compound & system & method & remark & ΔE_bulk of the parent phase relative to the m-phase (P21/c) [meV per cation] \\
\hline
unsupported 3-cation-layer (010) slab cleaved from ferroelectric o-HfO₂ (Pca21) & polar axis c, bare & r2SCAN on r2SCAN+rVV10 geometries & not checked against measurements & 61.7 \\